alpha-Al2O3 (space group R-3c), Y on Al's site next to Zn on Al's site by HSE06 hybrid DFT => E(2+/+) - E_VBM 0.11 eV, E_CBM - E(2+/+) 8.00 eV, E(+/0) - E_VBM 0.67 eV, E_CBM - E(+/0) 7.44 eV, E(0/−) - E_VBM 1.26 eV, E_CBM - E(0/−) 6.85 eV
zircon-type hafnium silicate, La dopant on a Hf site by r2SCAN meta-GGA => E(+/0) - E_VBM -0.12 eV, E(0/−) - E_VBM 0.12 eV